First-principles data

PET-OMAD-S (machine-learned potential) gives Au2In3Sn (space group R3m) (remark: without LO-TO splitting) a highest zone-center phonon frequency of 131 cm⁻¹.
r2SCAN predicts that MgCd3Se2Te2 (space group Cmm2) (remark: without LO-TO splitting) has a highest zone-center phonon frequency of 271 cm⁻¹.
PET-OMAD-S (machine-learned potential) gives MgScInS4 (space group Imma) (remark: without LO-TO splitting) a highest zone-center phonon frequency of 373 cm⁻¹.
r2SCAN gives Lu2Al2GaN5 (space group R-3m) (-2.4% uniaxial strain along [1-100]) (remark: without LO-TO splitting) a highest zone-center phonon frequency of 742 cm⁻¹.
HSE06 gives Cu3Au-type HfIr3 (+1.5% shear strain between [001] and [110]) (remark: without LO-TO splitting) a highest zone-center phonon frequency of 181 cm⁻¹.
r²SCAN+D3(BJ) gives HfZrTiS6 (space group Cm) (-1.2% uniaxial strain along [010]) (remark: without LO-TO splitting) a highest zone-center phonon frequency of 357 cm⁻¹.
PBEsol gives In4Al2N3Sb3 (space group P3m1) (remark: without LO-TO splitting) a highest zone-center phonon frequency of 674 cm⁻¹.
PET-OMat-S (machine-learned potential) gives MgSe2 (space group R-3m) (+1.2% biaxial strain in the (0001) plane) (remark: without LO-TO splitting) a highest zone-center phonon frequency of 266 cm⁻¹.
GFN1-xTB (tight binding) predicts that GeBi2Se4 (space group R-3m) (remark: without LO-TO splitting) has a highest zone-center phonon frequency of 212 cm⁻¹.
HSE06 gives Hf5Co (space group P4/mmm) (remark: without LO-TO splitting) a highest zone-center phonon frequency of 175 cm⁻¹.
PBEsol gives Hg2Cd3S4Se (space group R3m) (on the lattice of Hg2Zn3S4Se) (remark: without LO-TO splitting) a highest zone-center phonon frequency of 359 cm⁻¹.
PBEsol gives Sc3Al2N5 (space group R-3m) (+2% biaxial strain in the (0001) plane) (remark: without LO-TO splitting) a highest zone-center phonon frequency of 706 cm⁻¹.
r²SCAN+D3(BJ) predicts that ZnBiCl (space group Cmcm) (remark: without LO-TO splitting) has a highest zone-center phonon frequency of 224 cm⁻¹.
r²SCAN+D3(BJ) predicts that TeS2 (space group R-3m) (-1% biaxial strain in the (0001) plane) (remark: without LO-TO splitting) has a highest zone-center phonon frequency of 306 cm⁻¹.
PBEsol predicts that Zn2Cd3S3Se2 (space group R3m) (remark: without LO-TO splitting) has a highest zone-center phonon frequency of 317 cm⁻¹.
rVV10 predicts that Ge2STe (space group R3m) (at 4 GPa) (remark: without LO-TO splitting) has a highest zone-center phonon frequency of 215 cm⁻¹.
PBEsol predicts that Ag2ZnSiSSe3 (space group Cm) (-1.6% biaxial strain in the (100) plane) (remark: without LO-TO splitting) has a highest zone-center phonon frequency of 469 cm⁻¹.
HSE06 gives Mo2GaC MAX phase (-2% uniaxial strain along [1-100]) (remark: without LO-TO splitting) a highest zone-center phonon frequency of 666 cm⁻¹.
MACE-MPA-0 (machine-learned potential) predicts that Rb4ZnP2 (space group R-3m) (remark: without LO-TO splitting) has a highest zone-center phonon frequency of 412 cm⁻¹.
PET-OMAD-S (machine-learned potential) predicts that Mg2Zn4S3Te3 (space group P3m1) (remark: without LO-TO splitting) has a highest zone-center phonon frequency of 369 cm⁻¹.
PBEsol predicts that Sc2PBi (space group P6_3/mmc) (at 1 GPa) (remark: without LO-TO splitting) has a highest zone-center phonon frequency of 345 cm⁻¹.
GAM predicts that CdHgSeTe (space group R3m) (+3% biaxial strain in the (0001) plane) (remark: without LO-TO splitting) has a highest zone-center phonon frequency of 144 cm⁻¹.
HSE06 gives TiHfO4 (space group I4_1/a) (remark: without LO-TO splitting) a highest zone-center phonon frequency of 801 cm⁻¹.
SOGGA11 gives Al6P5As (space group P-4m2) (remark: without LO-TO splitting) a highest zone-center phonon frequency of 469 cm⁻¹.